Computed values

formula	symmetry	case	method	remark	result
β-Si$_{3}$N$_{4}$(0001) functionalized with 6.0 NH$_{2}$ and 6.0 NH per square nanometer	-	reaction N-GaMe2* + N2H4 → N-GaMe(NHNH2)* + CH4 (co-reactant's ligand exchange; following N-H* + GaMe3 → N-GaMe2* + CH4; the grafted Ga is bonded to one N and one NH2 of the surface), lateral cell size 1.50 nm²	transition-state theory on r2SCAN+rVV10	this method missed its lab check on barriers	log10(k/s⁻¹) from the adsorbed state at 100 °C -5.2; log10(k/s⁻¹) from the adsorbed state at 200 °C -1.3; log10(k/s⁻¹) from the adsorbed state at 300 °C 1.2; log10(k/s⁻¹) from the adsorbed state at 400 °C 3.0
elemental silicon (Si)	-	substitutional beryllium atom, charge -1, spin 1/2, about Cs symmetry, nucleus: Be with 4 Si at 2.20 to 2.33 Å, part of the defect, 2.33 Å from the atom with the most spin	HSE06 hybrid DFT	probably depends on the cell's size	net p-electron spin within the atom's projector augmented-wave sphere 0.046 electrons
monoclinic zirconium(IV) oxide	#14	chlorine at the oxygen position paired with interstitial fluorine, charge +1, spin 1/2, on the O site with 3 Zr at a mean 2.09 Å, about C1 symmetry, nucleus: O with 3 Zr at 2.04 to 2.14 Å, 2.57 Å from the atom with the most spin	r2SCAN on HSE06 geometries	this charge is never the stable one; in a test radical the isotropic part was over 25% off the all-electron value	¹⁷O isotropic hyperfine coupling constant -6.80 MHz; electron–nuclear dipolar coupling constant T for ¹⁷O (A∥ = A$_{iso}$ + 2T) -4.66 MHz
GaN(10$\bar{1}$0) with NH$_{2}$ and H coadsorbed one per site on all first-layer Ga and N atoms respectively	-	band of the Ga-N stretch of NH2 bonded to Ga (2 modes per cell) at the reacting site before the step N-H* + SiMe3(NMe2) → N-SiMe3* + HNMe2, A$_{cell}$ = 1.0 nm²	r2SCAN+rVV10	not checked against measurements	infrared band strength per cell for out-of-plane polarisation 34 km/mol
product complex (PC) for the abstraction RhCl3(g) + GeH3(g) → RhCl2(g) + GeH3Cl(g)	-	in the doublet electronic state	ωB97M-V//ωB97X-D3(BJ)	not checked against measurements; a ground state's spin is unsure	enthalpy relative to the separated reactants at 298 K -271.8 kJ/mol
pristine amorphous Al$_{2}$O$_{3}$ surface	-	ligand transfer O* + COF2 → O-COF* + F*, which hands F to a top Al atom (originally bonded to 3 O), A = 1.11 nm² per surface cell	r2SCAN+rVV10	not checked against measurements; a higher saddle may lie on the way; one patch of a glass that a learned potential made; the saddle covers only a later part of the step; the saddle covers only part of the step	reverse activation barrier, E$_{a}$,rev 1.13 eV
reaction Ti(N(CH3)2)3Cp(NH)* → Ti(HN(CH3)2)(N(CH3)2)2CpN* on N/Ti-terminated TiN(100)	-	-	r2SCAN+rVV10//rev-vdW-DF2	this method puts whole depositions too far uphill	energy change of the surface reaction, each species adsorbed on its own 0.22 eV
second transition state in the aqueous cleavage of the Si-N bond of Si(OSi(OH)3)(OH)2-NHSiH3 (a cluster model of nitride with silica on it) by HF with HCl	-	3 further explicit waters, etchant at 1 mol/L, its parts already together, associative path; at this point: Si-N breaks	ωB97M-V/SMD//B3LYP-D4	-	Si(central)–N(leaving) Wiberg index 0.18; IAO charge on the central Si atom 1.95 e; IAO charge on the leaving N -0.98 e
H$_{2}$O(ad) → OH(ad) + H(ad) on EtCp/Rh(211) (EtCp precoverage 1.7 × 10¹⁴ cm⁻²)	-	lateral cell area: 1.78 nm²	optB88-vdW//rev-vdW-DF2	the same calculation in rev-vdW-DF2 missed its lab check on clean surfaces' barriers	forward activation barrier from the adsorbed reactant 0.77 eV; reverse E$_{a}$ relative to isolated adsorbed products 1.21 eV
HfO2	Pca21	Y on Hf's site next to a vacancy of O, charge +2, spin 1/2, on the O site with 3 Hf at a mean 2.10 Å, about C1 symmetry, nucleus: Hf with 7 O at 2.05 to 2.21 Å, 2.13 Å from the atom with the most spin	r2SCAN on HSE06 geometries	the electron may be partly the host's own	Voronoi spin population of the atom -0.017 electrons
the aqueous cleavage of the Si-N bond of Si(NH2)3-N(SiH3)2 (a cluster model of silicon nitride) by water (helped by H2SO4)	-	3 further explicit waters, etchant at 1 mol/L, its parts already together, associative path	B3LYP-D4/C-PCM	this method missed its lab check; probably overstates the barrier, as another protonated group would leave first; a lower path may exist; ωB97M-V's Si-N barriers are far below those from measured etch rates	free energy difference at 25 °C between the two points that fix the ωB97M-V barrier (upper minus lower) 60.7 kJ/mol
HfZrO4	Pc	W on Hf's site next to a vacancy of Hf, polar orthorhombic phase, Hf and Zr in alternate (001) planes, charge -3, spin 1/2, about C1 symmetry	DD-PBE0 on HSE06 geometries	-	integrated spin density summed over all Hf sites 0.01 electrons; integrated spin density summed over all O sites 0.22 electrons; integrated spin density summed over all W sites 0.73 electrons; integrated spin density summed over all Zr sites 0.04 electrons
the second intermediate in the aqueous cleavage of the Si-O bond of Si(OH)3-OSi(NH2)3 (a cluster model of silicon oxynitride) by water (helped by H3PO4)	-	3 further explicit waters, etchant at 1 mol/L, associative path; at this point: adduct	ωB97M-V/SMD//B3LYP-D4	-	Si(central)–O(leaving) Wiberg index 0.32; IAO charge on the central Si atom 1.89 e; IAO charge on the leaving O -0.85 e
TiAl3	I4/mmm	Ar migration by the interstitial mechanism, at rest Ar takes a site of Al and pushes that atom out, at the highest saddle for diffusion within the (001) plane, Ar next to 4 Al and 2 Ti, host Al displaced off the lattice sites	r2SCAN meta-GGA	-	q$_{Bader}$(Ar) -0.56 e; Ar Bader volume 16.2 Å³
gas-phase dissociative electron attachment e⁻ + YCl2(NHtBu) → YCl(NHtBu)⁻ + Cl	-	-	CCSD(T)//ωB97X-D3(BJ)	not checked against measurements	E$_{th}$ (thermochemical, 0 K) 4.09 eV
gas-phase reaction Sc(Me-amd)3 → Sc(CH3NC(CH2)NCH3)(Me-amd) + HMe-amd	-	HMe-amd: N,N'-dimethylacetamidine, Me-amd: N,N'-dimethylacetamidinate	transition-state theory on PBE0-D3(BJ) with Lindemann falloff	the same calculation in ωB97M-V missed its lab check on main-group rates; the saddle lies below the separated products	log10 of the upper-bound first-order rate constant (s⁻¹) at 300 °C under 100 Pa of N$_{2}$ -5.7
rhodium aluminide (RhAl)	#221	palladium diffusing by the vacancy mechanism, substitutional on the Rh site, paired with V_Rh	PBEsol on r2SCAN geometries	the same calculation in r2SCAN missed its lab check; an upper bound	extrinsic diffusion activation energy (fixed vacancy concentration) 3.36 eV
rearranged form of α-cristobalite SiO2(101) with NH2, after replacing 3.7 NH2 per nm² by F	-	reaction NH2(surface) + HF(g) → F(surface) + NH3(g), 1.63 nm² cell	rev-vdW-DF2//r2SCAN+rVV10	not checked against measurements; the surface is metastable, as it has a lower form	average ΔE of reaction over the coverage range from zero to the present coverage -0.75 eV; mean reaction energy between 2.5 nm⁻² and this coverage -0.73 eV
V_As centre in the near-interface region of Al$_{2}$O$_{3}$ on cation-terminated In$_{0.5}$Ga$_{0.5}$As(001)	-	4.9 Å deep in In$_{0.5}$Ga$_{0.5}$As, measured from interface 1 (upper cation-terminated (001) face of In$_{0.5}$Ga$_{0.5}$As against Al$_{2}$O$_{3}$), 2 Ga + 2 In neighbours	HSE06 hybrid DFT	one site in one model	M$_{tot}$ (spin) for charge state -2 1 Bohr magnetons; shortest interatomic distance across the vacant site, Ga-In, for charge state q = -2 2.72 Å; Hirshfeld spin population of the most spin-polarized atom, Ga, charge state -2 0.16 Bohr magnetons
aqueous reaction H3PO4 + [SiF3(OAl(OH)3)]⁻ → SiF3(OP(O)(OH)2) + [Al(OH)4]⁻	-	undissociated species, c = 1 mol/L, pure H2O as implicit solvent only	PBE0-D3(BJ)/SMD//B3LYP-D4	checked against only a few measurements	reaction free energy at 25 °C 65.9 kJ/mol
clean (110) surface of molybdenum	-	band of the bend of CH bonded to two C and two Mo (mixed with the C-C stretch of CH bonded to two C and two Mo; the 5th highest in wavenumber of 7 such; 2 modes per cell) at the reacting site after the step RuCp2 → Ru(C5H5)* + C5H5*, A$_{cell}$ = 1.1 nm²	r2SCAN+rVV10	such values missed their lab check in r2SCAN+rVV10; the product may have lower forms	min. harmonic freq. in the band 919 cm-1; ν̃_harm of the band's highest-wavenumber component 937 cm-1
BN	F-43m	C on N's site next to a vacancy of N, charge +1, spin 1/2, about Cs symmetry, nucleus: B with 4 N at 1.55 to 1.60 Å, 2.41 Å from the atom with the most spin, mean of 2 alike	HSE06 hybrid DFT	in a test radical the isotropic part was over 25% off the all-electron value	smallest-magnitude principal value of the ¹¹B hyperfine tensor 4.46 MHz; boron-11 HFC principal value (second largest in magnitude) 4.69 MHz; ¹¹B principal hyperfine component A$_{zz}$ (largest in magnitude) 7.11 MHz; part of the ¹¹B hyperfine constant a$_{iso}$ due to core-electron spin polarization -0.50 MHz
InF$_{3}$ (01$\bar{1}$2) surface	-	ligand transfer F* + AlCl(CH3)2 → Cl* + AlF(CH3)2, which hands Cl to a top In atom (originally bonded to 6 F; already with 1 Cl in place of as many F), A = 1.17 nm² per surface cell	HSE06-D3(BJ)//r2SCAN+rVV10	not checked against measurements	adsorption energy before reaction (negative if bound) -2.17 eV
amorphous phase of In-Ga-Zn-O with 2:3:1 cation stoichiometry	-	Ga atom (neighbours O at 1.85, 1.92, 1.94 and 2.00 Å; H at 1.70 Å; nearest metal Ga at 2.90 Å; 1.7 Å from the defect) at interstitial H (charge -1; as H on metal; nearest metals Ga at 1.7 Å, Zn at 1.8 Å, Ga at 2.7 Å, Ga at 3.1 Å and In at 3.2 Å)	LAK on r2SCAN geometries	such values missed their lab check; a learned potential made the glass; usually not the lowest form at this charge	⁷¹Ga quadrupole coupling constant (C_Q) 10.6 MHz; EFG tensor asymmetry 0.57
Ni(cyclo[CCHCHCHCH])(NO) fragment on Ni$_{2}$Al$_{3}$(10$\bar{1}$1) with Al termination	-	-	rev-vdW-DF2	some starts fell apart, so it may be short-lived	internal Ni-N bond length of the adsorbate 1.93 Å; internal N-O bond length of the adsorbate 1.54 Å
4H-carborundum	-	magnesium at the silicon position paired with nitrogen at the carbon position, 4H polytype, charge 0, spin 1/2, on the hexagonal site of C and the quasi-cubic site of Si, about C1 symmetry, nucleus: C with 4 Si at 1.88 to 1.90 Å, 2.88 Å from the atom with the most spin, the higher in isotropic coupling's size of 2 such	r2SCAN on HSE06 geometries	-	Voronoi spin population of the atom 0.062 electrons
gallium monoarsenide (GaAs)	-	iridium at the gallium position, charge +1, spin 1/2, about C3v symmetry, nucleus: As with 1 Ir at 2.40 Å and 3 Ga at 2.48 Å, 2.4 Å from the atom with the most spin	DD-PBE0 on HSE06 geometries	sensitive to the k-mesh; rough, as it's sensitive to the k-mesh; the isotropic part lacks core polarization	⁷⁵As isotropic hfcc 157 MHz; ⁷⁵As dipolar hyperfine coupling A$_{dip}$ (A∥ = A$_{iso}$ + 2A_dip) 45.1 MHz
rutile TiO2 with 2 Al for Ti and 1 O vacancy in 8 formula units	-	lowest arrangement found, (101) film clamped to the lattice of IrO2, space group P1, the ideal rutile cell's axes	r2SCAN+rVV10	not checked against measurements; the film keeps a shear from its dopants' order	unit-cell dimension a 4.589 Å; length of lattice vector b 4.474 Å; c-axis length 2.958 Å
amorphous phase of In-Ga-Zn-O with 3:2:1 cation stoichiometry	-	O atom (bonded to 2 Ga and 1 Zn at 1.81 to 1.96 Å), quenched structure 7, no defects	HSE06 on r2SCAN geometries	such values missed their lab check; a learned potential made the glass	electric quadrupole coupling constant C_Q of the O-17 nucleus 5.71 MHz
rhombohedral barium metatitanate	#160	ruthenium at the titanium position	r2SCAN with HSE06 band edges	such peaks were too low in GaN	peak emission energy E$_{em}$ for hole capture at charge 0 (if radiative) 1.36 eV
tetragonal strontium titanium trioxide	#140	iridium at the titanium position, charge 0, spin 1/2, about C1 symmetry, nucleus: Ir with 6 O at 1.95 to 2.01 Å, part of the defect and with the most spin	PBEsol on HSE06 geometries	transition-metal guests' couplings missed their lab check; some of the distortion may be the host's own; the orbital term is left out, and may be large; the isotropic part lacks core polarization	anisotropic ¹⁹³Ir hyperfine constant b (A∥ = a + 2b) -18.2 MHz
gaseous Rh(thd)(CO)	-	name: carbonyl(2,2,6,6-tetramethyl-3,5-heptanedionato)rhodium	binary-encounter-Bethe (BEB) theory on Hartree-Fock orbitals with an ωB97M-V threshold	not checked against measurements	electron-impact TICS at 8 eV 0.0663 Å²